At the optB88-vdW on rev-vdW-DF2 geometries level, an ordered monolayer of the carboxylic acid C11H5F17O2 (R-COOH → RCOO* + ½ H2, R = 1H,1H,2H,2H-perfluorodecyl) on clean Rh(111) (remark: not checked against measurements; a small difference, which magnifies errors) shows a grafting energy per additional molecule between grafting densities of 2.30 and 2.68 nm⁻² (negative = favourable) of -3.7 eV and a grafting energy per additional molecule between grafting densities of 2.68 and 3.22 nm⁻² (negative = favourable) of -1.5 eV. According to optB88-vdW on rev-vdW-DF2 geometries, an ordered monolayer of the carboxylic acid C19H38O2 (R-COOH → RCOO* + H*, R = octadecyl, H* on a surface anion) on unpassivated (10-10) face of wurtzite ZnO (remark: not checked against measurements; a small difference, which magnifies errors) has a grafting energy per additional molecule between grafting densities of 2.98 and 3.98 nm⁻² (negative = favourable) of -3.8 eV and a grafting energy per additional molecule between grafting densities of 3.98 and 4.47 nm⁻² (negative = favourable) of -3.3 eV. At the BEEF-vdW on rev-vdW-DF2 geometries level, an ordered monolayer of the amine C8H19N (R-NH2 → RNH2*, R = octyl) on bare Al(111) (remark: not checked against measurements; a thicker slab binds a little more weakly; a small difference, which magnifies errors) shows a grafting energy per additional molecule between grafting densities of 3.63 and 4.15 nm⁻² (negative = favourable) of -0.5 eV and a grafting energy per additional molecule between grafting densities of 4.15 and 4.84 nm⁻² (negative = favourable) of -0.3 eV. At the BEEF-vdW on rev-vdW-DF2 geometries level, an ordered monolayer of the sulfonic acid C18H38O3S (R-SO3H → RSO3* + ½ H2, R = octadecyl) on clean Ta(110) (remark: not checked against measurements; a small difference, which magnifies errors) shows a grafting energy per additional molecule between grafting densities of 3.72 and 4.35 nm⁻² (negative = favourable) of -3.3 eV and a grafting energy per additional molecule between grafting densities of 4.35 and 5.21 nm⁻² (negative = favourable) of -1.6 eV. According to rev-vdW-DF2, an ordered monolayer of the thiol C12H23F3S (R-SH → RS* + ½ H2, R = 12,12,12-trifluorododecyl) on bare RuAl(110) (remark: not checked against measurements; r2SCAN+rVV10's magnetism here may be an artefact; a small difference, which magnifies errors) has a grafting energy per additional molecule between grafting densities of 3.19 and 3.99 nm⁻² (negative = favourable) of -3.7 eV. At the r2SCAN+rVV10 on rev-vdW-DF2 geometries level, an ordered monolayer of the carboxylic acid C7H6O2 (R-COOH → RCOO* + ½ H2, R = phenyl) on clean Pt(111) (remark: not checked against measurements; a small difference, which magnifies errors) shows a grafting energy per additional molecule between grafting densities of 3.75 and 4.28 nm⁻² (negative = favourable) of -1.4 eV and a grafting energy per additional molecule between grafting densities of 4.28 and 5.00 nm⁻² (negative = favourable) of -1.1 eV. According to optB88-vdW on rev-vdW-DF2 geometries, an ordered monolayer of the phosphonic acid C6H7O3P (R-PO(OH)2 → RPO3H* + H*, R = phenyl, H* on a surface anion) on bare rutile GeO2(110) (remark: not checked against measurements; sensitive to the slab's thickness; a small difference, which magnifies errors; at one density or more, not every molecule is bonded to the surface; at one density or more, protons moved, so the layer isn't quite the equation's product; at one density or more, a proton has passed between the heads, so the equation gives their average form) has a grafting energy per additional molecule between grafting densities of 3.74 and 4.20 nm⁻² (negative = favourable) of -1.3 eV. According to BEEF-vdW on rev-vdW-DF2 geometries, an ordered monolayer of the carboxylic acid C5H10O2 (R-COOH → RCOO* + ½ H2, R = butyl) on clean ZrN(100) surface (remark: not checked against measurements; a small difference, which magnifies errors) has a grafting energy per additional molecule between grafting densities of 3.18 and 3.82 nm⁻² (negative = favourable) of -3.3 eV and a grafting energy per additional molecule between grafting densities of 3.82 and 4.77 nm⁻² (negative = favourable) of -2.8 eV. At the BEEF-vdW on rev-vdW-DF2 geometries level, an ordered monolayer of the phosphonic acid C18H39O3P (R-PO(OH)2 → RPO3H* + ½ H2, R = octadecyl) on clean Nb(110) (remark: not checked against measurements; a small difference, which magnifies errors) shows a grafting energy per additional molecule between grafting densities of 3.72 and 4.34 nm⁻² (negative = favourable) of -2.6 eV and a grafting energy per additional molecule between grafting densities of 4.34 and 5.21 nm⁻² (negative = favourable) of -2.9 eV. According to rev-vdW-DF2, an ordered monolayer of the carboxylic acid C13H23F3O2 (R-COOH → RCOO* + H*, R = 12,12,12-trifluorododecyl, H* on a surface anion) on adsorbate-free monoclinic HfO2(001) surface (remark: not checked against measurements; the surface may rebuild to a lower form; a small difference, which magnifies errors; at one density or more, includes a rearrangement of the surface) has a grafting energy per additional molecule between grafting densities of 2.53 and 3.79 nm⁻² (negative = favourable) of -3.2 eV. At the r2SCAN+rVV10 on rev-vdW-DF2 geometries level, an ordered monolayer of the thiol C12H23F3S (R-SH → RS* + H*, R = 12,12,12-trifluorododecyl, H* on a surface anion) on adsorbate-free α-Al2O3(0001) (remark: not checked against measurements; a small difference, which magnifies errors; at one density or more, protons moved, so the layer isn't quite the equation's product; at one density or more, includes a rearrangement of the surface; at one density or more, a surface atom has sunk, which raises the work function, and another form may be as low) shows a grafting energy per additional molecule between grafting densities of 3.41 and 3.83 nm⁻² (negative = favourable) of -3.0 eV. At the rev-vdW-DF2 level, an ordered monolayer of the amine C6H7N (R-NH2 → RNH2*, R = phenyl) on adsorbate-free monoclinic ZrO2(-111) surface (remark: not checked against measurements; a small difference, which magnifies errors) shows a grafting energy per additional molecule between grafting densities of 2.25 and 4.51 nm⁻² (negative = favourable) of -0.8 eV.